Calculated properties

Formula, Symmetry, Method, Remark, Excess enthalpy over a mechanical mixture of P2/m MgPbBr4 and P2/m ZnPbBr4 [meV per atom]
MgZnPb2Br8, C2/m, vdW-DF-cx+U, doubtful: it includes the strain energy of another functional's geometry, 0.809